Calculated properties

According to r²SCAN, ScCoRu<sub>2</sub>C in P4/mmm, No. 123 has a plasma frequency of 2.98 eV, an rms electron group velocity at E<sub>F</sub> of 3.21 ×10⁵ m/s, an interconnect figure of merit ρλ of 19.5 ×10⁻¹⁶ Ω m², a minimum plasma energy ħω_p of 2.79 eV, a maximum Drude plasma frequency of 3.08 eV and a product of resistivity and electron mean free path along the most favourable axis of 18.7 ×10⁻¹⁶ Ω m².

According to r²SCAN, LaCo<sub>4</sub>Al in Cmmm, No. 65 has a plasma frequency of 3.07 eV, an rms electron group velocity at E<sub>F</sub> of 3.35 ×10⁵ m/s, an interconnect figure of merit ρλ of 18.8 ×10⁻¹⁶ Ω m², a minimum plasma energy ħω_p of 2.01 eV, a maximum Drude plasma frequency of 3.51 eV and a product of resistivity and electron mean free path along the most favourable axis of 14.8 ×10⁻¹⁶ Ω m².

At the r²SCAN level, LaMnRuSi2 in I-4m2 shows a plasma frequency of 3.41 eV, an rms electron group velocity at E<sub>F</sub> of 5.28 ×10⁵ m/s, an interconnect figure of merit ρλ of 22.8 ×10⁻¹⁶ Ω m², a minimum plasma energy ħω_p of 3.14 eV, a maximum Drude plasma frequency of 3.89 eV and a product of resistivity and electron mean free path along the most favourable axis of 18.2 ×10⁻¹⁶ Ω m².

At the r²SCAN+rVV10 level, Y<sub>3</sub>Bi<sub>2</sub>Te in Immm, No. 71 shows a plasma frequency of 3.74 eV, an rms electron group velocity at E<sub>F</sub> of 7.20 ×10⁵ m/s, an interconnect figure of merit ρλ of 25.9 ×10⁻¹⁶ Ω m², a minimum plasma energy ħω_p of 3.53 eV, a maximum Drude plasma frequency of 3.89 eV and a product of resistivity and electron mean free path along the most favourable axis of 24.4 ×10⁻¹⁶ Ω m².

At the r²SCAN level, La2Ru in Pnma shows a plasma frequency of 2.56 eV, an rms electron group velocity at E<sub>F</sub> of 3.36 ×10⁵ m/s, an interconnect figure of merit ρλ of 26.5 ×10⁻¹⁶ Ω m², a minimum plasma energy ħω_p of 2.48 eV, a maximum Drude plasma frequency of 2.61 eV and a product of resistivity and electron mean free path along the most favourable axis of 24.7 ×10⁻¹⁶ Ω m².

At the r²SCAN level, LaCu<sub>3</sub>Zn in I4mm, No. 107 shows a plasma frequency of 4.13 eV, an rms electron group velocity at E<sub>F</sub> of 4.86 ×10⁵ m/s, an interconnect figure of merit ρλ of 15.6 ×10⁻¹⁶ Ω m², a minimum plasma energy ħω_p of 3.80 eV, a maximum Drude plasma frequency of 4.29 eV and a product of resistivity and electron mean free path along the most favourable axis of 14.2 ×10⁻¹⁶ Ω m².

According to r²SCAN, Ca<sub>4</sub>Rh<sub>9</sub>Ga<sub>5</sub> in R-3m, No. 166 has a plasma frequency of 3.35 eV, an rms electron group velocity at E<sub>F</sub> of 3.59 ×10⁵ m/s, an interconnect figure of merit ρλ of 17.9 ×10⁻¹⁶ Ω m², a minimum plasma energy ħω_p of 2.89 eV, a maximum Drude plasma frequency of 4.13 eV and a product of resistivity and electron mean free path along the most favourable axis of 12.9 ×10⁻¹⁶ Ω m².

At the r²SCAN level, ZrCo2Ga3 in P6/mmm shows a plasma frequency of 1.97 eV, an rms electron group velocity at E<sub>F</sub> of 2.56 ×10⁵ m/s, an interconnect figure of merit ρλ of 36.4 ×10⁻¹⁶ Ω m², a minimum plasma energy ħω_p of 1.64 eV, a maximum Drude plasma frequency of 2.51 eV and a product of resistivity and electron mean free path along the most favourable axis of 26.7 ×10⁻¹⁶ Ω m².

According to r²SCAN, V<sub>4</sub>WFe<sub>5</sub> in P4/mmm, No. 123 has a plasma frequency of 4.04 eV, an rms electron group velocity at E<sub>F</sub> of 3.22 ×10⁵ m/s, an interconnect figure of merit ρλ of 11.0 ×10⁻¹⁶ Ω m², a minimum plasma energy ħω_p of 3.09 eV, a maximum Drude plasma frequency of 4.44 eV and a product of resistivity and electron mean free path along the most favourable axis of 9.33 ×10⁻¹⁶ Ω m².

At the r²SCAN level, Ba<sub>3</sub>MgSn<sub>2</sub>O<sub>9</sub> in P-3m1, No. 164 shows a plasma frequency of 1.69 eV, an rms electron group velocity at E<sub>F</sub> of 1.80 ×10⁵ m/s, an interconnect figure of merit ρλ of 33.8 ×10⁻¹⁶ Ω m², a minimum plasma energy ħω_p of 0.98 eV, a maximum Drude plasma frequency of 1.95 eV and a product of resistivity and electron mean free path along the most favourable axis of 26.0 ×10⁻¹⁶ Ω m².

According to r²SCAN, Cu4Te2SeS in I-42m has a plasma frequency of 4.46 eV, an rms electron group velocity at E<sub>F</sub> of 5.19 ×10⁵ m/s, an interconnect figure of merit ρλ of 14.2 ×10⁻¹⁶ Ω m², a minimum plasma energy ħω_p of 3.71 eV, a maximum Drude plasma frequency of 4.78 eV and a product of resistivity and electron mean free path along the most favourable axis of 12.6 ×10⁻¹⁶ Ω m².

According to r²SCAN, Y<sub>3</sub>Ni<sub>2</sub>Cu<sub>9</sub> in Immm, No. 71 has a plasma frequency of 3.75 eV, an rms electron group velocity at E<sub>F</sub> of 4.33 ×10⁵ m/s, an interconnect figure of merit ρλ of 16.3 ×10⁻¹⁶ Ω m², a minimum plasma energy ħω_p of 2.90 eV, a maximum Drude plasma frequency of 4.74 eV and a product of resistivity and electron mean free path along the most favourable axis of 11.4 ×10⁻¹⁶ Ω m².